{"formula": "NaAlP2O7", "sg": "P21/c", "xc": "r2SCAN+rVV10", "density [g/cm3]": 2.94, "formation energy with respect to competing phases [meV atom⁻¹]": 25, "E_coh per atom [eV per atom]": 5.61, "experiment": "NaAlP2O7 (phase not stated): density = 3.103 g/cm³ (monoclinic, X-ray density)"}
{"formula": "H2OF3", "sg": "C2", "xc": "r2SCAN+rVV10", "formation enthalpy [eV per atom]": -1.15}
{"formula": "Sc3IF8", "sg": "P4/mmm", "xc": "r2SCAN, of the electrons alone, at long wavelengths", "optical refractive index": 1.597, "optical birefringence": 0.101}
{"formula": "ruthenium osmium boride RuOsB2", "sg": "P-6m2", "xc": "r²SCAN", "formation enthalpy [eV per atom]": -0.31}
{"formula": "Al4Si4C7", "sg": "R-3m", "xc": "r2SCAN+rVV10", "formation enthalpy [eV per atom]": -0.20}
{"formula": "SrAtF", "sg": "P4/nmm", "xc": "r2SCAN+rVV10", "atomic volume [Å³/atom]": 28.1}
{"formula": "SrZnAsF", "sg": "P4/nmm", "xc": "r²SCAN", "density [g/cm3]": 5.35, "formation energy with respect to competing phases [meV atom⁻¹]": -18, "E_coh per atom [eV per atom]": 3.87}
{"formula": "sodium barium nickel germanide Na3BaNiGe", "sg": "P4/nmm", "xc": "r²SCAN", "formation enthalpy [eV per atom]": -0.26}
{"formula": "HeCa2Si", "sg": "Fm-3m", "xc": "HSE06", "calculated E_gap [eV]": 2.32}
{"formula": "rhombohedral SbI3", "sg": "R-3", "xc": "r2SCAN+rVV10", "static dielectric constant κ": 16.8, "experiment": "static permittivity = 9.1 (at 375 MHz)"}
{"formula": "Li6MgBr6Cl2", "sg": "Fm-3m", "xc": "r²SCAN", "remark": "without LO-TO splitting", "ω_max(Γ) [cm^-1]": 363}
{"formula": "NH4In2Br3", "sg": "P-42m", "xc": "r²SCAN", "density [g/cm3]": 4.24, "formation energy with respect to competing phases [meV atom⁻¹]": 26, "E_coh per atom [eV per atom]": 2.92}